Relaxed structures from a DFT study of Si on C's site next to a vacancy of C in C (Fd-3m)

They can include metastable forms and reference structures, such as a clean host or a free molecule. Learned potentials proposed many of the starting structures, and made any amorphous part.

A periodic cell (C214Si, charge -2), relaxed in HSE06:
215
Lattice="0 0 10.6793 0 -10.6793 0 10.6793 0 0" pbc="T T T"
C 0.452 -10.222 0.449
C 4.008 -10.231 0.445
C 7.574 -10.239 0.443
C 5.809 -8.476 0.445
C 9.357 -8.448 0.449
C 4.117 -6.669 0.45
C 7.572 -6.676 0.442
C 5.812 -4.884 0.399
C 9.348 -4.892 0.445
C 2.231 -4.783 0.45
C 0.423 -3.09 0.445
C 4.015 -3.088 0.399
C 7.566 -3.115 0.434
C 2.223 -1.328 0.442
C 5.785 -1.333 0.434
C 9.34 -1.326 0.443
C 2.247 -8.424 0.466
C 0.476 -6.653 0.466
C 4.889 -4.011 1.222
C 6.69 -9.359 1.331
C 3.122 -9.337 1.341
C 10.243 -9.336 1.341
C 4.94 -7.591 1.323
C 8.463 -7.566 1.336
C 6.676 -5.79 1.328
C 10.242 -5.777 1.341
C 1.308 -3.96 1.323
C 8.451 -4.006 1.331
C 3.109 -2.224 1.328
C 6.664 -2.236 1.324
C 10.22 -2.21 1.331
C 1.334 -0.437 1.336
C 4.894 -0.448 1.331
C 8.454 -0.446 1.332
C 1.372 -7.527 1.369
Si 3.56 -5.34 1.779
C 2.226 -10.231 2.227
C 5.786 -10.243 2.222
C 9.346 -10.233 2.226
C 4.01 -8.456 2.229
C 7.579 -8.47 2.226
C 0.456 -8.443 2.233
C 5.812 -6.72 2.234
C 9.348 -6.674 2.227
C 0.444 -4.889 2.229
C 7.557 -4.902 2.216
C 5.747 -3.152 2.189
C 2.18 -3.088 2.234
C 9.336 -3.114 2.222
C 0.43 -1.32 2.226
C 3.998 -1.342 2.216
C 7.556 -1.343 2.217
C 2.231 -6.669 2.336
C 4.896 -9.351 3.115
C 8.459 -9.353 3.115
C 1.335 -9.346 3.123
C 6.697 -7.589 3.113
C 10.233 -7.564 3.123
C 4.889 -5.897 3.108
C 8.451 -5.788 3.113
C 3.003 -4.011 3.108
C 6.644 -4.027 3.092
C 10.228 -4.003 3.115
C 4.873 -2.255 3.092
C 1.31 -2.203 3.113
C 8.442 -2.232 3.109
C 6.668 -0.458 3.109
C 3.112 -0.448 3.113
C 10.226 -0.441 3.115
C 3.104 -7.591 3.159
C 1.308 -5.795 3.159
C 0.441 -10.235 4.008
C 4.003 -10.243 4.005
C 7.562 -10.244 4.002
C 2.226 -8.476 4.028
C 5.789 -8.468 4.008
C 9.344 -8.459 4.008
C 0.423 -6.674 4.028
C 4.015 -6.72 4.03
C 7.566 -6.684 4.003
C 2.18 -4.884 4.03
C 5.747 -4.93 3.966
C 9.336 -4.897 4.005
C 3.97 -3.152 3.966
C 0.432 -3.11 4.008
C 7.544 -3.128 3.99
C 5.771 -1.355 3.99
C 2.215 -1.333 4.003
C 9.335 -1.338 4.002
C 3.113 -9.359 4.909
C 6.675 -9.355 4.894
C 10.234 -9.345 4.899
C 1.33 -7.569 4.907
C 4.894 -7.589 4.915
C 8.455 -7.568 4.898
C 3.109 -5.79 4.895
C 6.664 -5.794 4.882
C 10.22 -5.787 4.909
C 1.31 -4.006 4.915
C 4.873 -4.027 4.863
C 8.442 -4.01 4.887
C 3.106 -2.236 4.882
C 6.663 -2.237 4.882
C 10.224 -2.225 4.894
C 4.89 -0.458 4.887
C 8.449 -0.45 4.892
C 1.331 -0.444 4.898
C 2.224 -10.239 5.792
C 5.783 -10.244 5.78
C 9.343 -10.236 5.785
C 0.445 -8.455 5.794
C 4.007 -8.47 5.798
C 7.565 -8.46 5.784
C 2.223 -6.676 5.79
C 5.785 -6.684 5.785
C 9.34 -6.676 5.792
C 0.43 -4.892 5.798
C 3.998 -4.902 5.776
C 7.556 -4.902 5.775
C 2.215 -3.115 5.785
C 5.771 -3.128 5.763
C 9.335 -3.117 5.78
C 0.44 -1.334 5.784
C 3.998 -1.343 5.775
C 7.558 -1.342 5.776
C 4.896 -9.353 6.678
C 1.337 -9.341 6.683
C 8.457 -9.346 6.675
C 3.117 -7.566 6.682
C 6.679 -7.568 6.674
C 10.238 -7.563 6.683
C 1.334 -5.783 6.682
C 4.894 -5.788 6.67
C 8.454 -5.787 6.672
C 3.112 -4.006 6.67
C 6.668 -4.01 6.661
C 10.226 -4.004 6.678
C 1.331 -2.221 6.674
C 4.89 -2.232 6.661
C 8.449 -2.226 6.668
C 6.673 -0.45 6.668
C 3.113 -0.446 6.672
C 10.233 -0.443 6.675
C 0.447 -10.229 7.569
C 4.007 -10.233 7.564
C 7.566 -10.236 7.561
C 5.789 -8.459 7.563
C 9.35 -8.453 7.569
C 2.23 -8.448 7.576
C 0.452 -6.67 7.576
C 4.008 -6.674 7.567
C 7.574 -6.676 7.559
C 2.226 -4.892 7.567
C 5.786 -4.897 7.555
C 9.346 -4.893 7.564
C 0.441 -3.111 7.563
C 4.003 -3.114 7.555
C 7.562 -3.117 7.553
C 2.224 -1.326 7.559
C 5.783 -1.338 7.553
C 9.343 -1.334 7.561
C 6.69 -5.787 8.439
C 4.896 -4.003 8.446
C 8.459 -4.004 8.445
C 3.113 -2.21 8.439
C 6.675 -2.225 8.443
C 4.896 -0.441 8.445
C 3.122 -9.336 8.462
C 6.68 -9.345 8.453
C 10.242 -9.337 8.46
C 1.349 -7.551 8.474
C 4.905 -7.564 8.452
C 8.465 -7.563 8.456
C 3.122 -5.777 8.461
C 10.243 -5.778 8.462
C 1.335 -3.995 8.452
C 10.234 -2.22 8.453
C 1.337 -0.435 8.456
C 8.457 -0.443 8.452
C 5.789 -10.235 9.339
C 9.35 -10.229 9.345
C 7.575 -8.455 9.343
C 5.809 -6.674 9.321
C 4.01 -4.889 9.342
C 7.579 -4.892 9.328
C 2.226 -3.09 9.321
C 5.789 -3.11 9.33
C 9.344 -3.111 9.339
C 0.445 -1.324 9.343
C 4.007 -1.32 9.328
C 7.565 -1.334 9.338
C 2.23 -10.222 9.35
C 0.457 -8.443 9.355
C 4.014 -8.443 9.354
C 2.247 -6.653 9.374
C 9.357 -6.67 9.35
C 0.456 -4.885 9.354
C 1.349 -9.324 10.247
C 4.905 -9.346 10.233
C 8.465 -9.341 10.235
C 6.688 -7.569 10.229
C 10.255 -7.551 10.247
C 4.94 -5.795 10.206
C 8.463 -5.783 10.232
C 3.104 -3.96 10.206
C 6.697 -4.006 10.209
C 10.233 -3.995 10.233
C 1.33 -2.211 10.229
C 4.894 -2.203 10.209
C 8.455 -2.221 10.229
C 3.117 -0.437 10.232
C 6.679 -0.444 10.229
C 10.238 -0.435 10.235
C 3.15 -7.527 10.271
C 1.372 -5.75 10.271
